intermetallic TiAl₂ (space group P6₃/mmc) by HSE06 -> calculated electronic band gap 0.00 eV
AlNbO₄ (aluminum niobate) (space group I4̄m2) by r²SCAN (remark: doubtful) -> CBM effective mass 0.57 m₀
AlGa₄P₂N₂Sb (space group Imm2) by HSE06 -> D(E) averaged from about 0.4 eV below to about 0.4 eV above EF 0.080 states/eV per atom
SiC (silicon carbide) (space group Imm2), (100) biaxial strain, ε = -1.6% by PET-OMat-S (machine-learned potential) -> strain energy 9.258 meV/atom, mean in-plane stress σ∥ (positive = tensile) -8.528 GPa
zinc mercury oxide (Zn₂HgO₃) (space group R3̄m) by GGA-PBEsol (remark: without LO-TO splitting) -> highest phonon wavenumber at q = 0 (without LO–TO splitting) 658 cm⁻¹
CoP₂O₆ (cobalt metaphosphate) (space group P3̄1m) by GGA-PBEsol (remark: not the ground state) -> lowest optical-branch frequency at the BZ center (negative for an imaginary mode) 206.5 cm⁻¹
ordered TiPtGe₀.₅Si₀.₅ (space group R3m) by r²SCAN -> CBM effective mass 0.57 m₀
YIn2GaN4 (space group Pm) by PET-OMAD-S (machine-learned potential) -> lowest optical-branch frequency at the BZ center (negative for an imaginary mode) 79.79 cm⁻¹